C₂₁H₁₈O₇ (P1, No. 1) | r2SCAN+rVV10 shifted to the HSE06 gap | static index of refraction (electronic only): 1.94 | ε_∞: 3.78 | 589 nm refractive index: 2.24 | birefringence Δn at long wavelengths: 0.780 | double refraction for 589 nm light: 1.358 | direct absorption onset at α = 1 μm⁻¹: 2.52 eV
CmPt₂Sn (P6₃/mmc, No. 194), 119Sn nuclear gamma resonance (NGR) spectrum | r2SCAN | δ(Sn) relative to CaSnO₃ or SnO₂: 1.56 mm/s | nuclear quadrupole splitting of Sn: -1.29 mm/s | V_zz(Sn): 15.5 ×10²¹ V/m² | Sn-site field-gradient asymmetry parameter: 0.00
Tl₃RbBr₆ (P2₁/c, No. 14) | r2SCAN+rVV10 | energy above the convex hull: 31 meV atom⁻¹ | energy of cohesion: 2.69 eV atom⁻¹ | crystal density: 5.61 g cm⁻³ | heat of formation with spin-orbit effects included: -0.968 eV atom⁻¹
Pt₄ZrLa₂Ge₃ (P4̄m2, No. 115) | r2SCAN | unscreened Drude ħω_p: 2.99 eV | minimum principal-axis bare plasma energy ħω_p,min: 2.34 eV | energy of the lowest plasmon mode: 14.28 eV | fraction of incident sunlight absorbed by an opaque specimen: 49 % | T_lum (film thickness 10 nm): 33 % | spectral width of the hyperbolic regime: 0.00 eV